We ran LDA on the (110) surface of Ti4FeZn in #123 (6.2 Å thick film) and found that its theoretical energy gap is 0.0 eV.
When the (010) surface of CdHg4S2Se3 in #44 (8.5 Å thick film) is calculated with SOGGA, the theoretical energy gap is 0.7 eV.
When a (100) film of BaCaZn (about 14 Å thick (on the ordered crystal's own axes), with Sr for the outermost Ca) is calculated with LDA, the theoretical energy gap is 0.0 eV.
We ran HSE06 on a (010) film of Sc6Au5Ag (about 7 Å thick ({110} on the underlying cubic axes), with Li for the outermost Au) and found that its theoretical energy gap is 0.0 eV.